r2SCAN+rVV10 run on amorphous Si3N4 with 4.3 NH2 and 4.3 NH per 100 Å² of surface, reaction N-H* + TaCl5 → N-TaCl4* + HCl, surface cell area 1.16 nm² (remark: its edge-sharing tetrahedra may be unusually reactive; one patch of a glass that a learned potential made; the slab has a lower form) finished: bond distance of the new Ta-N bond in the final state = 1.97 Å